Calculated properties

Crystal; Symmetry; System; Functional; Remark; Result
non-crystalline In-Zn oxide of metal composition In:Zn = 1:1; -; "O atom (bonded to 2 In and 2 Zn; 2.61 Å from the defect) at an O vacancy with one H 3.4 Å away (charge -1; as H on metal; the missing O was bonded to 3 In and 1 Zn; the metals nearest to the vacant site are Zn at 1.6 Å, In at 1.9 Å, In at 1.9 Å, In at 2.8 Å and In at 3.4 Å)"; LAK on r2SCAN geometries; "such values missed their lab check; a learned potential made the glass; it may ionize in a larger cell; metals trap two of the electrons, and in HSE06 such forms are almost never as stable as charge +1; the sign means little, as η is near 1"; NQCC C_Q for ¹⁷O -2.75 MHz
aluminum nitride; -; Zr on the Al site neighboring Zn on the Al site, lowest-energy configuration for each charge state; hybrid DFT (HSE06); not checked against measurements; "lowest eigenvalue of the elastic dipole tensor in charge state +1, with the Fermi level at the VBM (positive for lattice expansion) 15.0 eV; elastic dipole P_mid (intermediate eigenvalue, positive for outward expansion of the crystal), charge +1, E_F = VBM 16.9 eV; elastic dipole tensor, max. principal value (q = +1, E_F at VBM, > 0 for expansion) 17.0 eV"
SiH₃SiH₂ adsorbate on tetragonal MoSi₂(112) (Si termination) precovered with (CH₃)₃CN at 2.4 nm⁻²; -; lateral cell area: 1.65 nm²; optB88-vdW//rev-vdW-DF2; "the same calculation in rev-vdW-DF2 missed its lab check on clean surfaces; the clean surface's cell may differ in width"; change in adsorption energy relative to the clean surface (positive = weaker binding) 0.45 eV
substitutional fluorine impurity (F_O) in amorphous InGaZnO₄ prepared by melt quenching at 270 K/ps; -; O site originally coordinated by two Zn (1.87, 1.98 Å) and two In (2.08, 2.22 Å), Fermi level at the CBM, relative to ½F₂ and ½O₂; DD-PBE0; "a learned potential made the glass; not checked against measurements; one site in one model"; E_f (q = +1) -0.74 eV
non-crystalline Ga-Zn oxide of metal composition Ga:Zn = 2:1; -; "Zn atom (neighbours O at 1.94, 1.94, 1.99 and 2.03 Å; nearest metal Ga at 2.93 Å), pristine, quenched model 3"; LAK ΔSCF on r2SCAN geometries; "not checked against measurements; a learned potential made the glass"; Zn 2p XPS binding energy shift vs. the mean over Zn atoms in the defect-free film -0.33 eV
β-Si₃N₄ (0001) facet functionalized with NH₂ at 6.0/nm² and NH at 6.0/nm²; -; "N atom (in a molecule with no bond to the surface; bonded to 2 C and Hf; accepting an H bond from N; one of 4 alike) of intact adsorbed Hf(NMe2)4, adsorbed at an areal density of 0.67/nm²"; r2SCAN on r2SCAN+rVV10 geometries; -; "N Bader charge (ground state) -1.30 e; final-state partial charge on N from Bader analysis, including the charge of the core hole -1.20 e; screening electrons gained by the adsorbate with the core hole (Bader count, which overstates charge transfer) 0.07; difference between the highest and lowest initial-state N 1s shifts of like atoms 0.40 eV"
monoclinic zirconia; -; C on the O site, defect of charge -2 on a 3-coordinated O site, orientation average, excluding phonon scattering by free carriers; PBEsol (partly with r2SCAN force constants) + T-matrix and Boltzmann transport; "the same calculation in r2SCAN missed its lab check on dopants that give free carriers; the defect's scattering is probably a little low; the host's anharmonic force constants fit less well than usual"; defect concentration n_d that lowers κ_L by 10% at 300 K 7.5e+19 cm^-3
amorphous phase of In-Ga-Zn-O with 5:1:6 cation stoichiometry; -; "In atom (with a share of the trapped electrons; neighbours O at 2.18, 2.18, 2.20, 2.20 and 2.47 Å; nearest metal In at 2.89 Å; 1.91 Å from the defect) at an O vacancy (charge 0; the missing O was bonded to 2 In and 2 Zn; nearest metals In at 1.6 Å, In at 1.9 Å, Zn at 2.3 Å, Zn at 2.7 Å and Zn at 2.9 Å)"; DFT (r2SCAN); "such values missed their lab check, which had only other elements; a learned potential made the glass"; "¹¹⁵In NMR quadrupolar coupling parameter C_Q 129 MHz; electric-field-gradient (EFG) asymmetry η 0.55"
HfZrO4; Pc; F on O's site next to Ta on Hf's site, polar orthorhombic phase, Hf and Zr in alternate (001) planes, charge -1, spin 1/2, on the O site with 2 Hf and 2 Zr at a mean 2.19 Å, about C1 symmetry, nucleus: Zr with 6 O at 1.99 to 2.29 Å and 1 F at 2.33 Å, 3.88 Å from the atom with the most spin; r2SCAN on HSE06 geometries; "not checked against measurements; this charge is never the stable one"; C_Q(⁹¹Zr) 26.0 MHz
reaction Rh(EtCp)(chd)* → Rh(cyclo[C(CHCH3)CHCHCHCH])(chd)* + H* on Rh(211) precovered with 7.3 CO per nm²; -; 1.78 nm² cell, chd: 1,3-cyclohexadiene; harmonic transition-state theory on r2SCAN+rVV10//rev-vdW-DF2; "the same calculation in rev-vdW-DF2 missed its lab check on clean surfaces' barriers; the slab's lower magnetic state isn't used; may be too fast, as any rise to the separated fragments isn't counted"; "log10 of the forward rate coefficient in s⁻¹ at 200 °C 7.0; log10 of the forward rate coefficient in s⁻¹ at 300 °C 7.9; log10 of the forward rate coefficient in s⁻¹ at 400 °C 8.6; log10 of the unblocked reaction probability per gas-surface encounter at 300 °C (no blocking by the layer) 0.0"
reaction Al(C2H5)2(dmap)* → Al(C2H5)2* + dmap* on Al/Cu-terminated θ-CuAl2(101); -; dmap: 1-dimethylamino-2-propoxide; r2SCAN+rVV10//rev-vdW-DF2; this method puts whole depositions too far uphill; reaction energy at infinite separation of the adsorbed species 0.23 eV
gaseous Y(OH)(OiPr)2; -; name: hydroxodiisopropoxoyttrium; binary-encounter-Bethe (BEB) theory on Hartree-Fock orbitals with an ωB97M-V threshold; not checked against measurements; "ionization rate constant K_iz for Maxwellian electrons at T_e = 2 eV 4.9e-16 m³/s; ionization rate constant K_iz for Maxwellian electrons at T_e = 3 eV 4.1e-15 m³/s; ionization rate constant K_iz for Maxwellian electrons at T_e = 5 eV 2.9e-14 m³/s; ionization rate constant K_iz for Maxwellian electrons at T_e = 10 eV 1.6e-13 m³/s"
Ni(CH2CHCH2)2 adsorbed on Si-terminated NiSi2(111) precovered with 2.6 N(CH3)2 per nm²; -; 1.15 nm² cell; rev-vdW-DF2; -; "total net Bader charge summed over the adsorbate atoms -1.23 e; adsorbate-induced work function change -0.20 eV; harmonic ν_max of the adsorbate 3104 cm^-1"
amorphous phase of In-Ga-Zn-O with 1:3:6 cation stoichiometry; -; "Zn atom (bonded to 4 O; to 5 O without the defect; 3.65 Å from the defect) at interstitial H (charge -1; as a hydroxyl; nearest metals Zn at 2.5 Å, Zn at 2.6 Å, In at 2.7 Å, In at 2.8 Å and In at 3.1 Å)"; HSE06 on r2SCAN geometries; "such values missed their lab check; a learned potential made the glass; metals trap two of the electrons, and in HSE06 such forms are almost never as stable as charge +1"; zinc-67 quadrupolar coupling C_Q 25.8 MHz
non-crystalline In-Ga oxide of metal composition In:Ga = 1:2; -; "O atom (neighbours Ga at 1.94 Å (which has 5 O), In at 2.20 Å (6 O), In at 2.22 Å (5 O), In at 2.46 Å (5 O); 1.55 Å from the defect) at an O vacancy (charge 0; the missing O was bonded to 2 In and 1 Ga; nearest metals Ga at 1.6 Å, In at 1.7 Å, In at 2.7 Å, In at 2.9 Å and Ga at 3.4 Å)"; DFT (r2SCAN); "not checked against measurements; a learned potential made the glass; with the core hole its sign may differ"; "ΔE_B(O 1s, initial state) with respect to the pristine-film O average -0.05 eV; change in the atom's initial-state O 1s binding energy on introducing the defect 0.62 eV"
bare Ru(0001) surface; -; "surface Ru atom (bonded to 9 Ru, and to C and Hf of the adsorbate; 0.1 Å above the adsorbate-free surface's top heavy atom; one of 2 alike) beside intact adsorbed Hf(MeCp)2Me(OMe), adsorbed at an areal density of 0.63/nm²"; PBEsol ΔSCF on r2SCAN+rVV10 geometries; "its lab check passed, but had no case like this; partly dissociated, with a bond stretched by over 18%; at best metastable, as a reacted form is lower"; "BE(Ru 3d5/2) relative to the Fermi edge with single-line experimental calibration 279.75 eV; ΔE_B(Ru 3d5/2) relative to the substrate line -0.24 eV"
diamond cubic Si; Fd-3m; B on Si's site next to Pt on Si's site, in its lowest form at each charge; DD-r2SCAN; -; "relaxation volume at charge +1, Fermi level at the top of the valence band -19.0 Å³; relaxation volume in charge state +1 with the Fermi level at the conduction band minimum -21.7 Å³; slope of defect formation energy vs. (001) biaxial tensile strain, charge state +1, Fermi level at VBM 148 meV/%; minimum ∂E_form/∂ε over orientations, uniaxial tension along [110] with lateral relaxation, charge state +1, Fermi level at E_v 68 meV/%; strain coefficient of the formation energy (tension positive) for uniaxial loading along [110] with free lateral relaxation, most positive over orientations, charge +1, Fermi level at E_V 71 meV/%"
Pd adatom at a close-packed step edge on Pd(100); -; -; RPBE; "the same calculation in r2SCAN+rVV10 missed its lab check on metal adatoms; the slab's magnetism may be an artefact"; step-foot adsorption energy, E_ads = E(slab+atom) − E(slab) − E(atom) -2.839 eV
cubic tantalum carbide; Fm-3m; freestanding NW (wire axis ∥ [110], D = 1.27 nm), wire stoichiometry Ta₁₈C₁₈, 36 atoms in the 1D unit cell; PBEsol on rescaled r2SCAN geometries; not checked against measurements; "excess energy with respect to bulk at 0 K 0.756 eV per atom; surface excess energy based on nominal area at 0 K 3.49 J m-2"
amorphous In-Ga-Zn oxide (In:Ga:Zn = 2:3:1); -; O atom (bonded to 1 Ga and 2 Zn at 1.83 to 1.93 Å), defect-free, quenched sample 4; HSE06 on r2SCAN geometries; "such values missed their lab check; a learned potential made the glass"; NQCC C_Q for ¹⁷O 5.51 MHz
amorphous GeO2; -; one NH3 molecule, at one cell's bottleneck, in a ring of 9 Ge and 9 O atoms, centred 2.01 Å from the nearest atom of the undisturbed glass, closest contact H to O 2.07 Å, at the transition state; r2SCAN+rVV10; "a learned potential made the glass; a lower path may be missing"; "sum of the net Bader charges of the molecule's atoms 0.10 e; longest intramolecular bond length 1.020 Å; maximum displacement magnitude among the glass matrix atoms 0.68 Å; glass strain energy 1.09 eV"
non-crystalline In-Zn oxide of metal composition In:Zn = 1:2; -; "Zn atom (bonded to 4 O; 3.34 Å from the defect) at interstitial H (charge -1; as H on metal; nearest metals Zn at 1.7 Å, Zn at 2.0 Å, In at 2.0 Å, In at 2.8 Å and Zn at 3.3 Å)"; DFT (r2SCAN); "such values missed their lab check; a learned potential made the glass; it may ionize in a larger cell; usually not the lowest form at this charge"; "zinc-67 quadrupolar coupling C_Q 13.1 MHz; electric-field-gradient (EFG) asymmetry η 0.88"
clean GaAs(110); -; "reaction H2S(g) → SH* + H* (dissociative adsorption; SH goes to the Ga atom and H to the As atom) at two bonded surface atoms (bare Ga and bare As), 1.35 nm² cell"; transition-state theory on RPBE//r2SCAN+rVV10; r2SCAN+rVV10 missed its lab check on barriers; "decadic logarithm of the rate per available site in 1/s, from the gas phase over the barrier, at 1 Torr and 400 °C -3.1; decadic logarithm of the rate per available site in 1/s, from the gas phase over the barrier, at 1 Torr and 550 °C -2.1; decadic logarithm of the rate per available site in 1/s, from the gas phase over the barrier, at 1 Torr and 700 °C -1.3; log10 of the rate constant in s⁻¹ from the adsorbed state at 400 °C 6.3"
cubic scandium oxide; Ia-3; Ca interstitial, minimum-energy geometry along the jump path; DFT (r2SCAN); not checked against measurements; "lowest eigenvalue of the elastic dipole tensor in charge state +2, with the Fermi level at the VBM (positive for lattice expansion) 15.6 eV; elastic dipole P_mid (intermediate eigenvalue, positive for outward expansion of the crystal), charge +2, E_F = VBM 16.2 eV; elastic dipole tensor, max. principal value (q = +2, E_F at VBM, > 0 for expansion) 16.2 eV"